DFT results

We ran r²SCAN on CdAl4Sb4S (I-4) and found that its formation energy is -0.33 eV per atom.